Computed values

SiHCH3(a) → SiCH3(a) + H(a) on the Si-terminated (10-12) face of NbSi2; rev-vdW-DF2; d(Si–H) at the transition state for the bond being cleaved: 1.97 Å; transition-state imaginary-mode wavenumber with immobile slab atoms, sign dropped: 402 cm-1; Bader charge on the adsorbate in the transition state (net): -0.31 e; ZPE correction to Ea,fwd: -0.05 eV
breakup of surface-bound SiHOCH(CH3)2 into surface-bound SiOCH(CH3)2 and H fragments on (021)-oriented, Si-terminated C49 TiSi2 (crystal axes chosen so that a < c < b); rev-vdW-DF2; d(Si–H) at the transition state for the bond being cleaved: 2.17 Å; transition-state imaginary-mode wavenumber with immobile slab atoms, sign dropped: 629 cm-1; Bader charge on the adsorbate in the transition state (net): -0.38 e; ZPE correction to Ea,fwd: -0.08 eV
Cu(111): SiH2OC(CF3)(CHC(CF3)(O))* -> SiHOC(CF3)(CHC(CF3)(O))* + H*; rev-vdW-DF2; d(Si–H) at the transition state for the bond being cleaved: 2.12 Å; transition-state imaginary-mode wavenumber with immobile slab atoms, sign dropped: 590 cm-1; Bader charge on the adsorbate in the transition state (net): -0.78 e; ZPE correction to Ea,fwd: -0.12 eV
the reaction SiH* → H* + Si* on Co/Si-terminated CoSi(100); rev-vdW-DF2; d(Si–H) at the transition state for the bond being cleaved: 2.17 Å; transition-state imaginary-mode wavenumber with immobile slab atoms, sign dropped: 153 cm-1; Bader charge on the adsorbate in the transition state (net): 0.07 e; ZPE correction to Ea,fwd: -0.03 eV
dissociation of adsorbed SiH3 into adsorbed SiH2 and H on Ni/Si-terminated NiSi(010) (b < a < c setting); rev-vdW-DF2; d(Si–H) at the transition state for the bond being cleaved: 2.10 Å; transition-state imaginary-mode wavenumber with immobile slab atoms, sign dropped: 255 cm-1; Bader charge on the adsorbate in the transition state (net): -0.23 e; ZPE correction to Ea,fwd: -0.07 eV
H abstraction from adsorbed cyclo[CH(SiH3)CHCHCHCH] giving adsorbed cyclo[CH(SiH2)CHCHCHCH] and adsorbed H on Ni-terminated δ-Ni2Si(100) (b < a < c setting); rev-vdW-DF2 (remark: it probably has a faster way to split); d(Si–H) at the transition state for the bond being cleaved: 2.08 Å; transition-state imaginary-mode wavenumber with immobile slab atoms, sign dropped: 356 cm-1; Bader charge on the adsorbate in the transition state (net): -0.14 e; ZPE correction to Ea,fwd: -0.04 eV
reaction Si2H6* → SiH3SiH2* + H* on Si-terminated CoSi2(111) precovered with 3.6 CO per nm², A = 1.12 nm²; rev-vdW-DF2; d(Si–H) at the transition state for the bond being cleaved: 1.71 Å; transition-state imaginary-mode wavenumber with immobile slab atoms, sign dropped: 405 cm-1; Bader charge on the adsorbate in the transition state (net): -0.15 e; ZPE correction to Ea,fwd: -0.05 eV
SiHCl(a) → SiCl(a) + H(a) on the Si-terminated (110) face of Mo3Si; rev-vdW-DF2; d(Si–H) at the transition state for the bond being cleaved: 2.40 Å; transition-state imaginary-mode wavenumber with immobile slab atoms, sign dropped: 450 cm-1; Bader charge on the adsorbate in the transition state (net): -0.38 e; ZPE correction to Ea,fwd: -0.06 eV
the reaction Si2H6* → SiH3SiH2* + H* on Ir(111) precovered with 7.8 Si per nm², 1.03 nm² cell; rev-vdW-DF2; d(Si–H) at the transition state for the bond being cleaved: 1.65 Å; transition-state imaginary-mode wavenumber with immobile slab atoms, sign dropped: 195 cm-1; Bader charge on the adsorbate in the transition state (net): -0.09 e; ZPE correction to Ea,fwd: -0.06 eV
SiH2* dissociation to SiH* + H* at the (10-11) surface of ruthenium; rev-vdW-DF2; d(Si–H) at the transition state for the bond being cleaved: 2.37 Å; transition-state imaginary-mode wavenumber with immobile slab atoms, sign dropped: 288 cm-1; Bader charge on the adsorbate in the transition state (net): 0.35 e; ZPE correction to Ea,fwd: -0.05 eV
SiH3Br(ads) → SiH2Br(ads) + H(ads) on Si-terminated tetragonal WSi2(112); rev-vdW-DF2; d(Si–H) at the transition state for the bond being cleaved: 1.71 Å; transition-state imaginary-mode wavenumber with immobile slab atoms, sign dropped: 78 cm-1; Bader charge on the adsorbate in the transition state (net): -0.35 e; ZPE correction to Ea,fwd: -0.04 eV
SiHBr(ads) → SiBr(ads) + H(ads) on TiSi(210) (Si termination, b < c < a setting); rev-vdW-DF2; d(Si–H) at the transition state for the bond being cleaved: 2.10 Å; transition-state imaginary-mode wavenumber with immobile slab atoms, sign dropped: 705 cm-1; Bader charge on the adsorbate in the transition state (net): -0.70 e; ZPE correction to Ea,fwd: -0.09 eV